First-principles data

compound & symmetry & system & functional & remark & result \\
\hline
Ba3 O1 Si1 & Imma, orthorhombic & - & MACE-MPA-0+D3(BJ) (machine-learned potential) & without LO-TO splitting & top optical phonon 291 cm⁻¹ \\
MgNiAl2 & Cmcm & - & DFT (PBEsol) & - & energy of formation -0.4 eV per atom \\
Sc2Al3 & P4/m & - & rSCAN & - & density of states within about 0.2 eV of the Fermi level 0.568 states/eV per atom \\
Ca1 O6 Se1 Si1 & P312, trigonal & on the lattice of CaGeSeO6 & r2SCAN meta-GGA & - & mean distance to the nearest neighbour 1.881 Å; mean distance from the Si site to its 6 nearest neighbours 1.813 Å \\